Computed values

At the DD-PBE0 on HSE06 geometries level, a Cr-for-Ga substitution in gallium(III) arsenide (charge -1, spin 2, about Cs symmetry, nucleus: As with 3 Ga at 2.41 to 2.43 Å and 1 Cr at 2.51 Å, 2.51 Å from the atom with the most spin) shows a quadrupole coupling eQVzz/h of ⁷⁵As of -91.5 MHz and a net spin on the atom (in its Voronoi cell) of -0.003 electrons.